Calculated properties

According to r²SCAN, the rearranged defect that replaces one Al with N in OsAl (space group Pm-3m) (remark: may depend on the cell's size; probably only metastable against splitting into two defects) has an off-site displacement of N relative to the nearest Al site of the defect-free lattice of 1.50 angstrom.